Calculated properties

gas-phase bond fission of IrH2Cl2 yielding IrHCl2 + H
functional: CCSD(T)//ωB97X-D3(BJ)
remark: not checked against measurements
bond dissociation energy at 0 K: 2.73 eV

gas-phase bond fission of RuI(CO) yielding Ru(CO) + I
functional: ωB97M-V//ωB97X-D3(BJ)
remark: not checked against measurements; includes a large, rough spin-orbit shift; a ground state's spin is unsure
bond dissociation energy at 0 K: 2.38 eV